Calculations on the (010) Mo4TaW3 surface (Immm) (6.7 Å film) with HISS yield a WF of 4.84 eV.
Calculations on the (100) surface of SrPd4In6 (I-42m) (10.5 Å film) with r²SCAN yield a WF of 4.18 eV.
With GGA-PBEsol, we obtain for the (11-20) surface of CrMo3C2N2 (P3m1) (7.0 Å film) a WF of 4.21 eV.
With r²SCAN, we obtain for the (100) surface of RuRh3 (I4/mmm) (7.5 Å film) a WF of 5.09 eV.
With r²SCAN+SOC, we obtain for the (11-20) surface of ZrAuIn (P63mc) (11.4 Å film) a WF of 4.46 eV.
Calculations on the (100) surface of Nb5Au (Cmmm) (6.9 Å film) with GGA-PBEsol yield a WF of 4.58 eV.
With r²SCAN+SOC, we obtain for the (110) surface of Sc2AgGa (P4/mmm) (11.7 Å film) a WF of 3.79 eV.
Calculations on the (010) IrNiY2 surface (P21/m) (8.1 Å film) with r²SCAN yield a WF of 3.35 eV.
Calculations on the (100) Ba2InMg6 surface (C2/m) (21.2 Å film) with r²SCAN yield a WF of 2.61 eV.
With HSE12s, we obtain for the (100) Fe5Sn surface (C2/m) (14.3 Å film) a WF of 3.71 eV.
Calculations on the (100) surface of WSnF5 (C2/c) (8.4 Å film) with GGA-PBEsol yield a WF of 4.10 eV.
With GGA-PBEsol, we obtain for the (110) AlPtTa surface (F-43m) (19.1 Å film) a WF of 4.41 eV.
Calculations on the (100) Ge2IrPd surface (Pmn21) (3.6 Å film) with r²SCAN+SOC yield a WF of 4.84 eV.
Calculations on the (11-20) surface of RhNiSi4 (R-3m) (3.9 Å film) with HSE yield a WF of 4.69 eV.
With HSE, we obtain for the (010) CoHfSi surface (Pnma) (3.8 Å film) a WF of 4.13 eV.
With r²SCAN, we obtain for the (11-20) Mg3Pd surface (P63/mmc) (9.2 Å film) a WF of 3.87 eV.